* nonpolar orthorhombic Pbcn polymorph of Hf0.5Zr0.5O2, +3% biaxial strain relative to the polar phase's (111) plane, lowest-energy orientation for this phase, one Hf16Zr16O64 SQS cell: r2SCAN+rVV10 (remark: not checked against measurements) shortest edge of the pseudocubic cell 5.041 Å, middle edge of the pseudocubic cell 5.210 Å, longest edge of the pseudocubic cell 5.574 Å
* CoSi2 (Fm-3m), fluorite-type structure, under a constant hydrostatic pressure of 8 GPa, in tension along [100], other stresses relaxed, stress and strain counted from the hydrostatic state: DFT-r2SCAN (remark: run without spin, though a magnetic state lies lower at the highest stress) transverse strain (along [010], at 1% tensile strain) -0.4 %, transverse strain (along [010], at 2.5% tensile strain) -0.9 %, transverse strain (along [010], at 5% tensile strain) -1.8 %, transverse strain (along [010], at 7.5% tensile strain) -2.7 %, transverse strain (along [010], at 10% tensile strain) -3.5 %, transverse strain (along [010], at 12.5% tensile strain) -4.3 %
* reaction of adsorbed Al(CH3)3 with adsorbed MoOCl4 to form adsorbed Al(CH3)3Cl and MoOCl3 on Mo(321): rev-vdW-DF2 (remark: this method puts whole depositions too far uphill) reaction energy (each species adsorbed separately) -0.31 eV
* aqueous-phase addition reaction [MoO3(C2H3O2)(OH)]²⁻ + C2H4O2 → [MoO3(C2H3O2)2(H2O)]²⁻, ligand, in any protonation state: acetate: PBE0-D3(BJ)/SMD//B3LYP-D4 with 12 explicit outer waters (remark: not checked against measurements, and ωB97M-V/SMD's mean absolute error on binding constants is 1.8 log units; a species often fell apart among outer waters) log10 of the equilibrium constant at 25 °C 0.7
* clean (111) surface of rhodium, C atom (bonded to 3 H and C; one of 2 alike) of intact adsorbed iPrOH, 1.01 nm⁻² coverage: RPBE ΔSCF on r2SCAN+rVV10 geometries (remark: not checked against measurements) core-level C 1s binding-energy shift (relative to C bonded to 3 H and C in gaseous iPrOH, after adding the adsorbate-free surface's work function) -1.00 eV
* gas-phase ion-pair dissociation e⁻ + MoCl2I → MoCl2⁺ + I⁻ + e⁻: ωB97M-V//ωB97X-D3(BJ) (remark: not checked against measurements) thermochemical threshold energy at 0 K 8.26 eV
* Al in place of Si in the a-SiO2 stack between Ru(0001) electrodes, with an added 1.1 O/nm², in a-SiO2, 8.4 Å from the outermost atomic plane of the electrode at interface 1, coordinated by 4 O, 10.5×10¹³ cm⁻²: LAK (remark: one site in one model) charge state at the electrode's Fermi level -1 e, number of Bader electrons that the electrode gains from the defect -0.55, Bader charge of the Al atom 2.60 e
* clean (111) surface of copper, N atom (in C6H18N3Ti; bonded to 2 C and Ti; one of 3 alike) of the adsorbed product of the step Ti(NMe2)4 → Ti(NMe2)3* + NMe2*, 1.14 nm⁻² coverage: r2SCAN ΔSCF on r2SCAN+rVV10 geometries (remark: its lab check passed, but had no case like this; the product may have lower forms) core-level N 1s binding energy (from the Fermi level, calibrated to one measured line) 398.06 eV
* the reaction AlH(CH3)2Cl* → AlH(CH3)2* + Cl* on Al-terminated Al3Ti(110): rev-vdW-DF2 (remark: this method missed its lab check) activation barrier from the adsorbed reactant 0.21 eV
* vacancy-compensated Be-doped Pca2₁ Hf0.5Zr0.5O2, Be on 3.12% of cation sites and vacancies on 1.56% of O sites, film orientation (111), -2% biaxial strain, Zr16Hf15BeO63 simulation cell, one quasi-random structure: r2SCAN+rVV10 density 8.156 g/cm³, effective polar phonon frequency 315 cm-1
* gaseous ZnCl(OAc), name: (acetato)chlorozinc: ωB97M-V//ωB97X-D3(BJ) O 2p share of the orbital emptied by vertical ionization 57 %, Cl 3p share of the orbital emptied by vertical ionization 35 %, Zn 3d share of the orbital emptied by vertical ionization 6 %, root-mean-square radius of the orbital emptied by vertical ionization 2.2 Å
* aqueous-phase Ge–H bond breaking induced by HF2⁻ in the GeH(SiH3)(OH)–H cluster representing SiGe, 3 extra explicit H2O, [etchant] = 1 M, associative pathway: DLPNO-CCSD(T)/CBS//B3LYP-D4 plus ωB97M-V/SMD solvation (remark: this method missed its lab check; the change with temperature is unreliable; ωB97M-V's barriers for Ge and SiGe are far above those from measured etch rates) log10 of the Eyring rate per bond in s⁻¹ (80 °C, 1 mol/L of etchant) -8.3
* Al_Hf in the Mo(110)/m-HfO2(010)/Mo(110) stack, 2.9 Å from the outermost electrode layer at interface 1, site with 1 Mo + 5 O nearest neighbours, areal density 9.4×10¹³ cm⁻²: DFT-r2SCAN (remark: one site in one model; includes another atom's leaving its site) number of Bader electrons that the electrode gains from the defect -0.46, length of the Al atom's shortest bond, to O 1.82 Å, Bader charge of the Al atom 2.58 e
* vitreous Si2N2O, reaction Si-O + NH3 → Si-NH2 + H-O of one molecule with one Si-O bond, one bond chosen for a low TS, 1.63 Å long, coordination 3 O + 1 N at the attacked Si and 2 Si at the leaving O, angle at that O 122°: PBE0-D3(BJ) on r2SCAN+rVV10 geometries (remark: a learned potential made the glass) calculated gap of the cell at Γ (before the molecule comes) 5.91 eV, calculated gap of the cell at Γ (with the molecule beside it, before it reacts) 5.98 eV
* InGaZnO4 (amorphous, low density, 5.53 g/cm³), O atom (of a hydroxyl; neighbours Ga at 2.05 Å (which has 4 O), In at 2.30 Å (6 O), In at 2.39 Å (5 O); H at 0.987 Å; 0.99 Å from the defect) at an O vacancy holding two H (charge +2; as one H on metal and a hydroxyl; the missing O was bonded to 2 In, 1 Ga and 1 Zn; nearest metals Ga at 1.7 Å, Zn at 2.0 Å, In at 2.6 Å, In at 2.9 Å and Ga at 3.1 Å): HSE06 on r2SCAN geometries (remark: such values missed their lab check; a learned potential made the glass) quadrupole coupling C_Q of ¹⁷O -5.45 MHz, field-gradient asymmetry η 0.33
* amorphous In-Ga-Zn-O (In:Ga:Zn = 4:1:1), O atom (bonded to 3 In and 1 Ga; 2.70 Å from the defect) at interstitial H (charge -1; as a hydroxyl; nearest metals In at 2.4 Å, In at 2.4 Å, In at 2.5 Å, In at 2.9 Å and Ga at 3.0 Å): HSE06 on r2SCAN geometries (remark: such values missed their lab check; a learned potential made the glass; metals trap two of the electrons, and in HSE06 such forms are almost never as stable as charge +1; includes a lasting rearrangement of the glass) quadrupole coupling C_Q of ¹⁷O 2.33 MHz